Simulation summary

polar o-Hf0.5Zr0.5O2 co-doped with cation-site La (6.25%) and anion-site H (3.12%), stress-free, one quasi-random Hf15Zr15La2O62H2 cell, single domain, axis 1 the long one and 3 along the polarization as counted from fluorite
functional: r2SCAN
remark: not checked against measurements
piezoelectric constant e33: -1.41 C/m²
piezoelectric constant e31: -1.88 C/m²
piezoelectric constant e32: -1.61 C/m²
piezoelectric constant e15: -0.32 C/m²
piezoelectric constant e24: 0.59 C/m²

wurtzite-type GaN with lithium substituted on 4.17% and tantalum on 4.17% of the cation sites, stress-free, one quasi-random Ga44Li2Ta2N48 cell, single domain
functional: r²SCAN+rVV10
remark: not checked against measurements
piezoelectric constant e33: 0.87 C/m²
piezoelectric constant e31: -0.42 C/m²
piezoelectric constant e15: -0.28 C/m²
piezoelectric constant e31,f of a clamped film: -0.66 C/m²

HfO2:Y (Pca2₁, Y on 6.25% of cation sites, 1.56% of O sites vacant for charge balance), dopants filling adjacent (010) cation planes in turn, stress-free, Hf30Y2O63 cell, single domain, axis 1 the long one and 3 along the polarization as counted from fluorite
functional: PBEsol
remark: not checked against measurements
piezoelectric constant e33: -1.44 C/m²
piezoelectric constant e31: -1.48 C/m²
piezoelectric constant e32: -1.46 C/m²
piezoelectric constant e15: -0.22 C/m²
piezoelectric constant e24: 0.63 C/m²

w-Zn0.67Mg0.33O with 8.33% Sc and 4.17% compensating vacancies on the cation sublattice, stress-free, one quasi-random Zn26Mg16Sc4O48 cell, single domain
functional: LDA
remark: not checked against measurements; functionals disagree widely
piezoelectric constant e33: 2.33 C/m²

polar o-Hf0.5Zr0.5O2 co-doped with cation-site Gd (12.5%) and anion-site F (6.25%), stress-free, one quasi-random Hf14Zr14Gd4O60F4 cell, single domain, axis 1 the long one and 3 along the polarization as counted from fluorite
functional: LDA
remark: not checked against measurements
piezoelectric constant e33: -1.48 C/m²
piezoelectric constant e31: -0.94 C/m²
piezoelectric constant e32: -1.29 C/m²
piezoelectric constant e15: -0.09 C/m²
piezoelectric constant e24: 0.70 C/m²

polar Pca2₁ Hf0.25Zr0.75O2 containing Sc on 12.5% of cation sites together with compensating O-site vacancies on 3.12% of O sites, stress-free, one quasi-random Zr21Hf7Sc4O62 cell, single domain, axis 1 the long one and 3 along the polarization as counted from fluorite
functional: LDA
remark: not checked against measurements; the polar phase is strongly distorted; functionals disagree widely
piezoelectric constant e33: 0.01 C/m²

polar Pca2₁ HfO2 containing Sc on 12.5% of cation sites together with compensating O-site vacancies on 3.12% of O sites, (001) film at 0% biaxial strain, one quasi-random Hf28Sc4O62 cell, single domain, axis 1 the long one and 3 along the polarization as counted from fluorite
functional: LDA
remark: not checked against measurements
piezoelectric constant e33: -0.95 C/m²
piezoelectric constant e31: -0.38 C/m²
piezoelectric constant e32: -0.94 C/m²
piezoelectric constant e15: 0.06 C/m²
piezoelectric constant e24: 0.66 C/m²